| Compound | Symmetry | Functional | Result |
|---|---|---|---|
| CaAu₈Ga₄ | I4/mmm | DFT (r2SCAN) | V_zz(Ca) 2.12 ×10²¹ V/m²; electric field gradient asymmetry η at the calcium nucleus 0.00; modulus of the calcium nuclear quadrupole coupling e²Qq/h 2.09 MHz; highest Ca NQR frequency 0.448 MHz; V_zz(Ga) 3.68 ×10²¹ V/m²; electric field gradient asymmetry η at the gallium nucleus 0.28 |
| Ni2PtCu | Cmmm | DFT (r2SCAN) | cell volume per atom 12.1 Å3/atom |
| C10H22O2 | P21/c | r2SCAN+rVV10 | single-crystal elastic constant C44 9.3 GPa; single-crystal elastic constant C55 15.0 GPa; single-crystal elastic constant C66 8.8 GPa; single-crystal elastic constant C15 3.2 GPa; single-crystal elastic constant C25 6.1 GPa; single-crystal elastic constant C35 7.6 GPa |
| Hf₆CuSn₂ | P6̄2m | DFT (r2SCAN) | N(E_F) 0.70 per eV per atom |
| LaSF | Pnma | DFT (r2SCAN) | mean La Bader volume 20.6 Å³; mean S Bader volume 33.0 Å³; mean F Bader volume 14.6 Å³ |
| Li₂CoW₂O₈ | P1̄ | r2SCAN+U | dE_g/dP -20.8 meV/GPa; theoretical volumetric deformation potential of the energy gap 2.46 eV; theoretical logarithmic volume derivative of the minimum direct bandgap 2.46 eV; d ln M/d ln V 0.03; bulk modulus B 118 GPa |
| La₃Ta₂N₆ | I4/mmm | DFT (r2SCAN) | N 2p orbital occupancy per atom 4.0; N 2p-band center vs. E_F (occupied states) -4.11 eV |
| K₁₀SrSn₁₂ | I4̄3m | DFT (r2SCAN) | heat of formation -0.42 eV per atom |